First-principles data

Calculations on In₄Rh₃ (R3̄m) with MACE-MPA-0 (machine-learned potential) yield an elastic constant C44 of 42.06 GPa, a Poisson's ratio (Hill average) of 0.305, a longitudinal speed of sound in a polycrystal of 4.199 km/s, a transverse speed of sound in a polycrystal of 2.224 km/s and an elastic Debye temperature of 277.9 K.

Calculations on Al₆CuZn₂ (P6̄2m) with MACE-MPA-0 (machine-learned potential) yield an elastic constant C44 of 18.15 GPa, a Poisson's ratio (Hill average) of 0.401, a longitudinal speed of sound in a polycrystal of 3.638 km/s, a transverse speed of sound in a polycrystal of 1.476 km/s and an elastic Debye temperature of 199.0 K.

With PET-MAD-S 1.6 (machine-learned potential), we obtain for TiV2C2 (R-3m) an elastic constant C44 of 95.03 GPa, a Poisson's ratio (Hill average) of 0.234, a longitudinal speed of sound in a polycrystal of 8.113 km/s, a transverse speed of sound in a polycrystal of 4.784 km/s and an elastic Debye temperature of 719.7 K.

Calculations on Ca2RhCuN (P4/mmm) with PET-OMat-S (machine-learned potential) yield an elastic constant C44 of 26.41 GPa, a Poisson's ratio (Hill average) of 0.268, a longitudinal speed of sound in a polycrystal of 5.296 km/s, a transverse speed of sound in a polycrystal of 2.984 km/s and an elastic Debye temperature of 371.7 K.

Calculations on AlCoMn (P4/nmm) with PET-OMat-S (machine-learned potential) yield an elastic constant C44 of 157.4 GPa, a Poisson's ratio (Hill average) of 0.259, a longitudinal speed of sound in a polycrystal of 6.797 km/s, a transverse speed of sound in a polycrystal of 3.879 km/s and an elastic Debye temperature of 566.6 K.

Calculations on LaAgMoWO8 (I-4) with PBEsol yield an elastic constant C44 of 15.73 GPa, a highest zone-centre vibration of the computed cell of 906.8 cm⁻¹, an energy of mixing from LaAgMo2O8 and LaAgW2O8 in the I-4 structure of -1.213 meV/atom, a Poisson's ratio (Hill average) of 0.371, a longitudinal speed of sound in a polycrystal of 4.087 km/s and a transverse speed of sound in a polycrystal of 1.851 km/s.

With PET-OMAD-S (machine-learned potential), we obtain for CdHgSe₄Zn₂ (P4̄2m) an elastic constant C44 of 29.15 GPa, a Poisson's ratio (Hill average) of 0.333, a longitudinal speed of sound in a polycrystal of 3.661 km/s, a transverse speed of sound in a polycrystal of 1.832 km/s and an elastic Debye temperature of 208.5 K.

Calculations on Hf2TiSiC4 (P3m1) with SevenNet-l3i5 (machine-learned potential) yield an elastic constant C44 of 36.29 GPa, a Poisson's ratio (Hill average) of 0.389, a longitudinal speed of sound in a polycrystal of 5.250 km/s, a transverse speed of sound in a polycrystal of 2.241 km/s and an elastic Debye temperature of 314.3 K.

With PET-OMat-S (machine-learned potential), we obtain for FeCo4 (R-3m) an elastic constant C44 of 46.94 GPa, a Poisson's ratio (Hill average) of 0.335, a longitudinal speed of sound in a polycrystal of 5.353 km/s, a transverse speed of sound in a polycrystal of 2.669 km/s and an elastic Debye temperature of 400.4 K.

With PET-OMAD-S (machine-learned potential), we obtain for TaNbCuAl3 (R3m) an elastic constant C44 of 95.65 GPa, a Poisson's ratio (Hill average) of 0.222, a longitudinal speed of sound in a polycrystal of 5.993 km/s, a transverse speed of sound in a polycrystal of 3.583 km/s and an elastic Debye temperature of 480.8 K.

With PBEsol, we obtain for Ag₃Na₃Sb₂ (R3̄m) an elastic constant C44 of 11.62 GPa, a Poisson's ratio (Hill average) of 0.298, a longitudinal speed of sound in a polycrystal of 3.026 km/s, a transverse speed of sound in a polycrystal of 1.624 km/s and an elastic Debye temperature of 184.6 K.

Calculations on O₆SiSrTe (P6̄c2) with MACE-MPA-0 (machine-learned potential) yield an elastic constant C44 of 28.97 GPa, a Poisson's ratio (Hill average) of 0.298, a longitudinal speed of sound in a polycrystal of 6.146 km/s, a transverse speed of sound in a polycrystal of 3.298 km/s and an elastic Debye temperature of 462.0 K.

With PET-OMat-S+D3(BJ) (machine-learned potential), we obtain for ordered Ba₀.₈Ca₀.₂Se (I4/mmm) an elastic constant C44 of 15.36 GPa, a Poisson's ratio (Hill average) of 0.258, a longitudinal speed of sound in a polycrystal of 3.842 km/s, a transverse speed of sound in a polycrystal of 2.195 km/s and an elastic Debye temperature of 223.8 K.

With MACE-MPA-0 (machine-learned potential), we obtain for CuNi₂Zr (I4/mmm) an elastic constant C44 of 91.11 GPa, a Poisson's ratio (Hill average) of 0.325, a longitudinal speed of sound in a polycrystal of 5.396 km/s, a transverse speed of sound in a polycrystal of 2.750 km/s and an elastic Debye temperature of 382.6 K.

With PET-MAD-S 1.6 (machine-learned potential), we obtain for CaCd₂S₄Zn (R3m) (remark: doubtful: the cell is unstable against strain in DFT) an elastic constant C44 of 0.60 GPa and a Poisson's ratio (Hill average) of 0.444.

Calculations on Mg3TaPd4 (P4/mmm) with PET-OMat-S (machine-learned potential) yield an elastic constant C44 of 69.92 GPa, a Poisson's ratio (Hill average) of 0.324, a longitudinal speed of sound in a polycrystal of 4.350 km/s, a transverse speed of sound in a polycrystal of 2.220 km/s and an elastic Debye temperature of 292.6 K.

With PET-OMat-S (machine-learned potential), we obtain for Mg3Sc3Pt2 (P-62m) an elastic constant C44 of 37.00 GPa, a Poisson's ratio (Hill average) of 0.327, a longitudinal speed of sound in a polycrystal of 4.413 km/s, a transverse speed of sound in a polycrystal of 2.238 km/s and an elastic Debye temperature of 272.3 K.

With MACE-MPA-0 (machine-learned potential), we obtain for AsLaOPt (P4/nmm) an elastic constant C44 of 33.16 GPa, a Poisson's ratio (Hill average) of 0.345, a longitudinal speed of sound in a polycrystal of 3.621 km/s, a transverse speed of sound in a polycrystal of 1.764 km/s and an elastic Debye temperature of 224.3 K.

Calculations on ordered HgS₀.₁₂₅Se₀.₈₇₅ (P3m1) with Stillinger-Weber (force field) yield an elastic constant C44 of 17.51 GPa, a Poisson's ratio (Hill average) of 0.338, a longitudinal speed of sound in a polycrystal of 3.113 km/s, a transverse speed of sound in a polycrystal of 1.539 km/s and an elastic Debye temperature of 169.9 K.

With MACE-MPA-0 (machine-learned potential), we obtain for GdMn₃Ti₂ (P4/mmm) (remark: not the ground state) an elastic constant C44 of 31.13 GPa, a Poisson's ratio (Hill average) of 0.274, a longitudinal speed of sound in a polycrystal of 4.101 km/s, a transverse speed of sound in a polycrystal of 2.288 km/s and an elastic Debye temperature of 300.9 K.

With PET-OMAD-S (machine-learned potential), we obtain for CN₂Ru₂Ti (P3̄m1) an elastic constant C44 of 90.44 GPa, a Poisson's ratio (Hill average) of 0.321, a longitudinal speed of sound in a polycrystal of 7.076 km/s, a transverse speed of sound in a polycrystal of 3.634 km/s and an elastic Debye temperature of 570.8 K.

With PBEsol, we obtain for H₆LiMgRh (F4̄3m) an elastic constant C44 of 45.66 GPa, a Poisson's ratio (Hill average) of 0.214, a longitudinal speed of sound in a polycrystal of 5.870 km/s, a transverse speed of sound in a polycrystal of 3.543 km/s and an elastic Debye temperature of 589.9 K.

Calculations on InAl2AsSb2 (P3m1) with BEEF-vdW yield an elastic constant C44 of 23.26 GPa, a Poisson's ratio (Hill average) of 0.268, a Vickers hardness (empirical estimate) of 3.853 GPa, a longitudinal speed of sound in a polycrystal of 4.251 km/s, a transverse speed of sound in a polycrystal of 2.395 km/s and an elastic Debye temperature of 254.4 K.

Calculations on CoCuSr₂ (R3m) with MACE-MPA-0 (machine-learned potential) yield an elastic constant C44 of 6.72 GPa, a Poisson's ratio (Hill average) of 0.275, a longitudinal speed of sound in a polycrystal of 3.116 km/s, a transverse speed of sound in a polycrystal of 1.735 km/s and an elastic Debye temperature of 184.3 K.

Calculations on O₆PSbSr (P312) with SevenNet-0 (machine-learned potential) yield an elastic constant C44 of 41.02 GPa, a Poisson's ratio (Hill average) of 0.297, a longitudinal speed of sound in a polycrystal of 6.039 km/s, a transverse speed of sound in a polycrystal of 3.247 km/s and an elastic Debye temperature of 458.2 K.

Calculations on In2GaSbAs2 (I-4m2) with PBEsol yield an elastic constant C44 of 32.46 GPa, a Poisson's ratio (Hill average) of 0.292, a Vickers hardness (empirical estimate) of 3.894 GPa, a longitudinal speed of sound in a polycrystal of 3.963 km/s, a transverse speed of sound in a polycrystal of 2.148 km/s and an elastic Debye temperature of 234.2 K.

With MACE-MPA-0 (machine-learned potential), we obtain for Al₃Rh₂Ta (P4mm) an elastic constant C44 of 107.7 GPa, a Poisson's ratio (Hill average) of 0.349, a longitudinal speed of sound in a polycrystal of 5.398 km/s, a transverse speed of sound in a polycrystal of 2.598 km/s and an elastic Debye temperature of 355.5 K.

With PET-OMAD-S (machine-learned potential), we obtain for CuIO₂Sr₂ (R3̄m) an elastic constant C44 of 13.82 GPa, a Poisson's ratio (Hill average) of 0.331, a longitudinal speed of sound in a polycrystal of 3.806 km/s, a transverse speed of sound in a polycrystal of 1.912 km/s and an elastic Debye temperature of 223.9 K.

Calculations on C₅NbSi₃Ta (P3m1) with PET-OMat-S (machine-learned potential) yield an elastic constant C44 of 56.78 GPa, a Poisson's ratio (Hill average) of 0.294, a longitudinal speed of sound in a polycrystal of 7.346 km/s, a transverse speed of sound in a polycrystal of 3.965 km/s and an elastic Debye temperature of 574.6 K.

Calculations on AgZn2InO4 (I-42m) with SevenNet-0 (machine-learned potential) yield an elastic constant C44 of 28.19 GPa and a Poisson's ratio (Hill average) of 0.404.

With PET-OMAD-S (machine-learned potential), we obtain for In2Al5As6Bi (R3m) an elastic constant C44 of 23.11 GPa, a Poisson's ratio (Hill average) of 0.307, a longitudinal speed of sound in a polycrystal of 4.399 km/s, a transverse speed of sound in a polycrystal of 2.324 km/s and an elastic Debye temperature of 263.4 K.

With PET-OMat-S (machine-learned potential), we obtain for BaPtSiZn₂ (I4mm) an elastic constant C44 of 30.04 GPa, a Poisson's ratio (Hill average) of 0.343, a longitudinal speed of sound in a polycrystal of 3.598 km/s, a transverse speed of sound in a polycrystal of 1.759 km/s and an elastic Debye temperature of 212.5 K.